Simulation summary

Within GGA-PBEsol, the point defect Ca_Al in wurtzite aluminium nitride (charge state -1) is found to have a shortest Ca–N distance around Ca (×3) of 2.16 Å, a stretching force constant between calcium and each of its 3 nearest nitrogen atoms of 9.0 eV/Å², a Ca–N distance (4th nearest N atom) of 2.23 Å and a spring constant along the line from calcium to the 4th closest nitrogen atom of 6.7 eV/Å².